Computed values

RuCoNi2Ge4 in Pm was studied in MACE-MPA-0 (machine-learned potential), where its B0 equals 138 GPa.